DFT results

Compound & Case & Theory & Result \\
\hline
third transition state in the aqueous cleavage of the Zr-N bond of Zr(OH)3-NH2 (a cluster model of the oxidised surface of a nitride of Zr) by HF2⁻ & 3 further explicit waters, etchant at 1 mol/L, a path on which the metal first binds the new group; at this point: Zr-N breaks & ωB97M-V/SMD//B3LYP-D4 & Wiberg bond index of the Zr–N bond to the leaving group 0.08; intrinsic atomic orbital partial charge on the central zirconium atom 1.80 e; charge of the departing N atom in the intrinsic atomic orbital basis -0.84 e \\
intermediate in the aqueous cleavage of the Zr-N bond of Zr(OH)3-NH2 (a cluster model of the oxidised surface of a nitride of Zr) by HF with H3O⁺ & 3 further explicit waters, etchant at 1 mol/L, its parts already together, a path on which the metal first binds the new group; at this point: with the bond whole and a new group other than water on the metal & ωB97M-V/SMD//B3LYP-D4 & Wiberg bond index of the Zr–N bond to the leaving group 0.33; intrinsic atomic orbital partial charge on the central zirconium atom 1.79 e; charge of the departing N atom in the intrinsic atomic orbital basis -0.81 e; WBI of the newly formed Zr–F bond 0.70 \\
second intermediate in the aqueous cleavage of the Zr-N bond of ZrF3-NHZr(OH)3 (a cluster model of the oxidised surface of a nitride of Zr) by H2O2 (keeping its O-O bond) & 3 further explicit waters, etchant at 1 mol/L, a path on which the metal first binds the new group; at this point: with the bond whole and a new group other than water on the metal & ωB97M-V/SMD//B3LYP-D4 & Wiberg bond index of the Zr–N bond to the leaving group 0.40; intrinsic atomic orbital partial charge on the central zirconium atom 1.79 e; charge of the departing N atom in the intrinsic atomic orbital basis -0.97 e \\
second intermediate in the aqueous cleavage of the Zr-N bond of Zr(OH)3-NH2 (a cluster model of the oxidised surface of a nitride of Zr) by HF2⁻ & 3 further explicit waters, etchant at 1 mol/L, a path on which the metal first binds the new group; at this point: with the bond whole and a new group other than water on the metal & ωB97M-V/SMD//B3LYP-D4 & Wiberg bond index of the Zr–N bond to the leaving group 0.30; intrinsic atomic orbital partial charge on the central zirconium atom 1.76 e; charge of the departing N atom in the intrinsic atomic orbital basis -0.81 e \\
second transition state in the aqueous cleavage of the Zr-N bond of Zr(OH)3-NHZr(OH)3 (a cluster model of the oxidised surface of a nitride of Zr) by HF2⁻ & 3 further explicit waters, etchant at 1 mol/L, a path on which the metal first binds the new group; at this point: Zr-F forms & ωB97M-V/SMD//B3LYP-D4 & Wiberg bond index of the Zr–N bond to the leaving group 0.54; intrinsic atomic orbital partial charge on the central zirconium atom 1.82 e; charge of the departing N atom in the intrinsic atomic orbital basis -0.99 e; Zr-F Wiberg bond order (forming bond) 0.06 \\
second transition state in the aqueous cleavage of the Zr-N bond of ZrF3-NHZr(OH)3 (a cluster model of the oxidised surface of a nitride of Zr) by H2O2 (keeping its O-O bond) & 3 further explicit waters, etchant at 1 mol/L, a path on which the metal first binds the new group; at this point: H transfer & ωB97M-V/SMD//B3LYP-D4 & Wiberg bond index of the Zr–N bond to the leaving group 0.41; intrinsic atomic orbital partial charge on the central zirconium atom 1.84 e; charge of the departing N atom in the intrinsic atomic orbital basis -0.97 e \\
transition state in the aqueous cleavage of the Zr-N bond of ZrF3-NHZr(OH)3 (a cluster model of the oxidised surface of a nitride of Zr) by water & 3 further explicit waters, in pure water, hydrolysis; at this point: Zr-N breaks & ωB97M-V/SMD//B3LYP-D4 & Wiberg bond index of the Zr–N bond to the leaving group 0.04; intrinsic atomic orbital partial charge on the central zirconium atom 1.91 e; charge of the departing N atom in the intrinsic atomic orbital basis -0.98 e \\
intermediate in the aqueous cleavage of the Zr-N bond of Zr(OH)3-NH2 (a cluster model of the oxidised surface of a nitride of Zr) by F⁻ & 3 further explicit waters, etchant at 1 mol/L, a path on which the metal first binds the new group; at this point: with the bond whole and a new group other than water on the metal & ωB97M-V/SMD//B3LYP-D4 & Wiberg bond index of the Zr–N bond to the leaving group 0.30; intrinsic atomic orbital partial charge on the central zirconium atom 1.70 e; charge of the departing N atom in the intrinsic atomic orbital basis -0.80 e; WBI of the newly formed Zr–F bond 0.58 \\
first intermediate in the aqueous cleavage of the Zr-N bond of ZrF3-NHZr(OH)3 (a cluster model of the oxidised surface of a nitride of Zr) by HF2⁻ & 3 further explicit waters, etchant at 1 mol/L, a path on which the metal first binds the new group; at this point: with the bond whole and a new group other than water on the metal & ωB97M-V/SMD//B3LYP-D4 & Wiberg bond index of the Zr–N bond to the leaving group 0.40; intrinsic atomic orbital partial charge on the central zirconium atom 1.84 e; charge of the departing N atom in the intrinsic atomic orbital basis -0.98 e; WBI of the newly formed Zr–O bond 0.62 \\
first transition state in the aqueous cleavage of the Zr-N bond of Zr(OH)3-NHZr(OH)3 (a cluster model of the oxidised surface of a nitride of Zr) by F⁻ & 3 further explicit waters, etchant at 1 mol/L, a path on which the metal first binds the new group; at this point: Zr-F forms & ωB97M-V/SMD//B3LYP-D4 & Wiberg bond index of the Zr–N bond to the leaving group 0.45; intrinsic atomic orbital partial charge on the central zirconium atom 1.75 e; charge of the departing N atom in the intrinsic atomic orbital basis -0.99 e; Zr-F Wiberg bond order (forming bond) 0.10 \\
Zr(OH)$_{3}$-NHZr(OH)$_{3}$(aq) & before any attack on the bond shown by the dash, its lowest tautomer has a proton moved & ωB97M-V/SMD//B3LYP-D4 & Wiberg bond index of the Zr–N bond to the leaving group 0.47; intrinsic atomic orbital partial charge on the central zirconium atom 1.72 e; charge of the departing N atom in the intrinsic atomic orbital basis -0.98 e; energy of the highest occupied molecular orbital -10.320 eV; LUMO eigenvalue (state may have diffuse character) 0.493 eV \\